Calculated properties

compound	symmetry	case	method	remark	result
Rb2Ga2As2O	C2/m	-	optB88-vdW	-	mean electron effective mass 0.26 m_e
wolframite-type InVO4	P2/c	Te substituting for V, 1 in 4	r²SCAN+rVV10	-	net spin moment of the cell 1 μB; largest spin moment on one atom 0.314 μB
TiAgCuAl9	P4mm	-	GGA-PBEsol	-	density of states within about 0.4 eV of the Fermi level 0.426 states/eV per atom
Mg3Y2(110) surface	P4/mmm, #123	slab thickness = 5.3 Å	r²SCAN	-	mean distance to the nearest neighbour 3.191 Å; distance between the film's outermost nuclei 3.320 Å; shortest distance between two atoms 3.134 Å
CuInO3	R3m	F substituting for O (site 3 of 3), 1 in 21	r²SCAN	-	density of states within about 0.4 eV of the Fermi level 0.403 states/eV per atom
L12 TaIr3	Pm-3m, #221	In dopant on an Ir site, 1 of 24 replaced	MS-PBEl	doubtful: it includes the strain energy of another functional's geometry	substitution energy 2.05 eV
ZrIr2Pd	P4/mmm, #123	neutral Ir antisite on the Zr site, vs. pure elements, 32 atoms/cell	HSE	doubtful: it includes the strain energy of another functional's geometry	formation energy 5.41 eV
WAl12	Im-3, #204	Sb dopant on a W site, 1 of 4 replaced	HSE	doubtful	substitution energy 3.38 eV
KFeAs	P4/nmm, #129	Co dopant on a Fe site, 1 of 8 replaced	r²SCAN	doubtful	density of states within about 0.4 eV of the Fermi level 0.667 states/eV per atom; spin polarisation near the Fermi level -2.36 %; net spin moment of the cell 11.12 μB; largest spin moment on one atom 2.191 μB
Fe4Co3	R-3m	(0001) surface, 5.7 Å film	HSE	-	density of states within about 0.2 eV of the Fermi level 0.278 states/eV per atom; largest spin moment on one atom 3.400 μB
Zr4MnRh3	P4/mmm	(110) surface, 4.6 Å film	HSE	doubtful: it includes the strain energy of another functional's geometry	surface energy 1.84 J/m2
ordered LiGaSe0.5S1.5	C2, #5	-	r²SCAN	-	calculated band gap 3.36 eV
Zn3Al	R-3m	(11-20) surface, 8.4 Å film	TM	doubtful: it includes the strain energy of another functional's geometry	surface energy 1.17 J/m2
ordered Mg0.125Zn0.875S0.875Se0.125	P3m1, #156	neutral Zn vacancy (site 2 of 7), supercell of 48 atoms	r²SCAN	-	mean outward shift of the defect site's first shell of neighbours -0.033 Å; largest shift of a host atom 0.196 Å
Ni3Au2CuSn6	P-31m	(11-20) surface, 10.6 Å film	r²SCAN	-	density of states within about 0.2 eV of the Fermi level 0.560 states/eV per atom
ordered BeSn0.5Si0.5P2(100) surface	I-4, #82	slab thickness = 10.5 Å	DFT-LDA	doubtful: the gap is so narrow that the bands may be crossed or inverted	calculated smallest direct gap 0.316 eV
MgLa2CBi	P4/mmm, #123	neutral C antisite on the Bi site, vs. pure elements, 40 atoms/cell	r²SCAN	doubtful	formation energy 4.74 eV
Hg3Zn3Se2Te4	Cm	neutral Se-on-Te antisite (next to 3 Hg and 1 Zn), 36-atom cell, from the pure elements	DFT-LDA	doubtful: it includes the strain energy of another functional's geometry	formation energy -0.11 eV
Ta5VC3	P3m1	neutral V vacancy, 36-atom cell, from the pure elements	GGA-PBEsol	-	formation energy 4.83 eV
CaAlSiN3	P21, #4	neutral He interstitial defect, vs. pure elements, 36 atoms/cell	r²SCAN+rVV10	-	formation energy 1.53 eV
ScZrRuIr	F-43m, #216	-	optB88-vdW	-	Poisson's ratio (Hill average) 0.312; longitudinal speed of sound in a polycrystal 5.212 km/s; transverse speed of sound in a polycrystal 2.723 km/s; elastic Debye temperature 352.1 K
CoSeBr	Pmmn, #59	neutral Co antisite on the Se site, supercell of 24 atoms	DFT-LDA	-	density of states within about 0.4 eV of the Fermi level 0.762 states/eV per atom; spin polarisation near the Fermi level -11.19 %; net spin moment of the cell 2.69 μB; largest spin moment on one atom 1.625 μB
Sr2Pd(101) surface	I4/mcm, #140	slab thickness = 10.1 Å	r²SCAN	-	mean distance to the nearest neighbour 3.014 Å; distance between the film's outermost nuclei 8.592 Å; shortest distance between two atoms 2.872 Å
KMnF3	-	(100)-oriented film, ca. 9 Å thick, outermost fluorine exchanged for chlorine	DFT-LDA	-	net magnetic moment 1.00 μB/atom
orthorhombic LuGaO3(100) surface	-	slab thickness = 5.5 Å	GGA-PBEsol	-	electron affinity 3.38 eV
Na5NpO6	C2/m, #12	neutral Na vacancy (site 2 of 3), supercell of 36 atoms	LDA+U	-	net spin moment of the cell 0.999 μB; largest spin moment on one atom 0.096 μB
NaPd3Si2	Imm2, #44	neutral Si vacancy (site 2 of 2), vs. pure elements, 36 atoms/cell	r²SCAN	-	formation energy 2.08 eV
VCo4Al5	P4/mmm, #123	-	r²SCAN+rVV10	-	volume 11.8 Å³/atom
RhPtGe2	Pmn21, #31	Ag dopant on a Rh site, 1 of 8 replaced	HSE12s	-	density of states within about 0.4 eV of the Fermi level 0.202 states/eV per atom
HfTi2SiC4(11-20) surface	P3m1, #156	slab thickness = 6.7 Å	r²SCAN	-	surface energy 1.94 J/m2
Sc4InAlN6	Pmm2	Sn substituting for In, 1 in 4	PET-OMAD-S+D3(BJ) (machine-learned potential)	-	substitution energy -0.33 eV
V15Rh	Pm-3m, #221	neutral vanadium vacancy (site 1 of 4), 32-atom supercell, Rh-rich conditions	HSE	doubtful: it includes the strain energy of another functional's geometry	formation energy 2.43 eV